First-principles data

- non-crystalline In-Ga oxide of metal composition In:Ga = 1:2, O atom (bonded to 1 In and 2 Ga; 3.56 Å from the defect) at an O vacancy holding one H (charge +1; as H on metal; the missing O was bonded to 3 Ga; nearest metals Ga at 1.9 Å, Ga at 1.9 Å, Ga at 2.6 Å, In at 3.2 Å and Ga at 3.3 Å): r2SCAN (remark: not checked against measurements; a learned potential made the glass; without the cell's charged background, about 0.2 eV higher per unit of positive charge; with the core hole its sign may differ) initial-state O 1s binding energy relative to the average for oxygen in the defect-free film 0.22 eV, initial-state oxygen 1s core-electron binding energy minus that of the same atom without the defect -0.08 eV
- HI adsorbed on Ir(111) precovered with 7.8 CO per nm², 1.03 nm² cell: rev-vdW-DF2 (remark: this method missed its lab check on clean surfaces; the layer rearranges into a higher form than its reference, and a lower one may exist; an adsorbed state may be short-lived) adsorbate binding energy (negative = attractive) -0.34 eV, weakening of adsorption relative to the clean surface (positive if weaker) 0.37 eV
- non-crystalline In-Zn oxide of metal composition In:Zn = 2:1, Zn atom (bonded to 5 O at 1.95 to 2.32 Å), defect-free, quenched sample 7: r2SCAN (remark: such values missed their lab check; a learned potential made the glass) ⁶⁷Zn NMR quadrupolar coupling parameter C_Q -10.1 MHz, η (EFG) 0.23
- InP (indium phosphide), Si-for-P substitution (Si_P), charge -1, Td symmetry, local vibrational mode: the only one, 3-fold degenerate: PBEsol at r2SCAN's lattice harmonic vibrational frequency (64-site supercell, single k-point) 355 cm-1
- Si(100)-2×1 with the dangling bond of every dimer atom saturated by one H, etch step (*Si)2(*SiH)Si• + CH3F(g) → (*Si)2(*SiH)SiF + CH3(g) (the dangling bond taking F from CH3F), 1.18 nm² cell: RPBE//r2SCAN+rVV10 (remark: not checked against measurements) reactant adsorption energy (negative if bound) 0.17 eV, ΔE_rxn with reactants and products at infinite separation -0.77 eV, ΔE (separated reactants → adsorbed products) -0.65 eV, desorption energy of the gas-phase product -0.12 eV
- surface-hydroxylated α-Al₂O₃(0001) with bridge-bonded OH at an areal density of 15.3 nm⁻², band of the antisymmetric Hf-O stretch of O bonded to two Al and Hf (mixed with the Al-O stretch of O bonded to two Al and Hf; one mode per cell) at the reacting site after the step O-H* + O-Hf(OH)3* → (O)2Hf(OH)2* + H2O (earlier: HfCl4 binds at O-H and loses Cl as HCl, then H2O replaces the grafted group's Cl with OH, releasing HCl (three times)), 1.4 nm² cell: r2SCAN+rVV10 (remark: the product may have lower forms; less sure, as it couples to atoms that were held) contribution of the assigned motion to the band 51 %
- NH₂/NH-terminated β-Si₃N₄(0001) (6.0 NH₂ nm⁻², 6.0 NH nm⁻²), band of the Si-N stretch of NH2 bonded to Si (mixed with the motion of the slab's own bonds; rock of NH2 bonded to Si; 8 modes per cell) at the reacting site after the step N-H* + MoCl5 → N-MoCl4* + HCl, 1.5 nm² cell: PBEsol (remark: such values missed their lab check in r2SCAN+rVV10; other bonds also changed, which the equation doesn't show; the product may have lower forms) intensity-weighted band centre (harmonic) 864 cm-1
- gaseous GeF2(OH)2, name: difluorodihydroxygermane: G0W0@ωB97X-D3(BJ)//ωB97X-D3(BJ) binding energy of occupied level 1, counted from the highest, with levels of like energy grouped 13.4 eV, binding energy of occupied level 2, counted from the highest, with levels of like energy grouped 14.2 eV, binding energy of occupied level 3, counted from the highest, with levels of like energy grouped 15.3 eV, binding energy of occupied level 4, counted from the highest, with levels of like energy grouped 15.6 eV, binding energy of occupied level 5, counted from the highest, with levels of like energy grouped 16.2 eV, binding energy of occupied level 6, counted from the highest, with levels of like energy grouped 17.1 eV
- amorphous InGaZnO_x (In/Ga/Zn molar ratio 3/1/2), O atom (bonded to 2 In and 2 Zn; 3.07 Å from the defect) at an O vacancy holding two H (charge +2; as one H on metal and a hydroxyl; the missing O was bonded to 1 In and 2 Zn; nearest metals Zn at 1.9 Å, Zn at 2.0 Å, In at 2.1 Å, In at 3.3 Å and Ga at 3.4 Å): r2SCAN (remark: not checked against measurements; a learned potential made the glass; without the cell's charged background, about 0.2 eV higher per unit of positive charge; with the core hole its sign may differ) initial-state O 1s binding energy relative to the average for oxygen in the defect-free film 0.24 eV, initial-state oxygen 1s core-electron binding energy minus that of the same atom without the defect 0.27 eV
- otherwise clean GaAs(001)-β2(2×4), reaction SH* → S* + H* (decomposition of an adsorbed fragment; the group's H moves to a surface As atom that is three or more bonds from its site, and its S atom bonds to a surface Ga atom that is two bonds from its site) at a threefold atom at the trench's edge and the dimer atom that it bears (Ga-SH and As-H), 2.55 nm² cell: transition-state theory on r2SCAN+rVV10 (remark: this method missed its lab check on barriers) decadic logarithm of the kinetic constant for passing over the barrier, k in s⁻¹, at 400 °C 5.3, decadic logarithm of the kinetic constant for passing over the barrier, k in s⁻¹, at 550 °C 6.4, decadic logarithm of the kinetic constant for passing over the barrier, k in s⁻¹, at 700 °C 7.2
- a single Ti adatom on monolayer MoS2 under 3% of biaxial tension: transition-state theory on PBEsol with r2SCAN+rVV10's prefactor (remark: the same calculation in r2SCAN+rVV10 missed its lab check on barriers; assumes that the spin changes freely along the path; functionals disagree on its spin) rate constant k_hop(25 °C) per path, easiest direction 0.0039 s⁻¹, rate constant k_hop(100 °C) per path, easiest direction 4.2 s⁻¹, rate constant k_hop(250 °C) per path, easiest direction 12000 s⁻¹, rate constant k_hop(400 °C) per path, easiest direction 960000 s⁻¹
- amorphous Ta2O5 with 4.7 OH per nm², N atom (in C8H19N2Ta; bonded to 2 C and Ta) of the adsorbed product of the step O-H* + O-Ta(NtBu)(NEt2)2* → (O)2Ta(NtBu)(NEt2)* + HNEt2 (earlier: Ta(NtBu)(NEt2)3 binds at O-H and loses NEt2 as HNEt2), coverage 0.79 per nm²: PBEsol ΔSCF on r2SCAN+rVV10 geometries (remark: not checked against measurements; one small patch, and a learned potential made the glass; the surface is metastable, as it has a lower form; the product may have lower forms) N 1s core-level shift relative to N bonded to 2 C and Ta in gas-phase Ta(NtBu)(NEt2)3 -0.39 eV
- Ni2Al3 [P-3m1], Re migration by the vacancy mechanism, on Al's site, paired with a vacancy of Al, rich limits set by the pure elements or spontaneous vacancies, ignoring other compounds: r2SCAN (remark: this method missed its lab check; diffusion in real samples may be far faster) activation energy for diffusion including vacancy formation in the nickel-rich limit 3.26 eV, activation energy for diffusion including vacancy formation in the aluminum-rich limit 4.33 eV
- uncovered (111) face of aluminum, Cl atom (bonded to Si; one of 4 alike) of intact adsorbed Si2Cl6, coverage 0.91 per nm²: r2SCAN ΔSCF on r2SCAN+rVV10 geometries (remark: its lab check passed, but had no case like this; partly dissociated, with a bond stretched by over 18%; at best metastable, as a reacted form is lower; a charge-transfer final state, so the main line may lie higher) binding energy of the Cl 2p3/2 photoemission line (zero at the Fermi level, calibrated using one measured line) 199.97 eV
- WC (tungsten carbide) [P6̄m2, No. 187], Os diffusion via vacancies, on W's site, paired with a vacancy of W: RPBE on r2SCAN geometries (remark: not checked against measurements; activation energies built on it missed their lab check) energy barrier for migration parallel to [001] 4.15 eV, upper-bound activation energy for migration in three dimensions 4.53 eV, E_saddle,max (solute hops) − E_min (solute–vacancy pair) 2.83 eV
- reaction Mo((CH3)3CN)2(N(CH3)2)2* → Mo((CH3)3CN)2(CH3NCH2)(N(CH3)2)* + H* on Si-terminated tetragonal MoSi2(112) precovered with 4.8 Cl per nm², 1.65 nm² cell: rev-vdW-DF2 (remark: the surface itself rearranges; the layer rearranges into a higher form than its reference, and a lower one may exist) TS C···H distance (bond cleavage) 1.54 Å, imaginary frequency of the transition state (magnitude, rigid slab) 658 cm-1, Bader charge on the adsorbate in the transition state (net) -1.72 e, ZPE difference between transition state and initial state -0.11 eV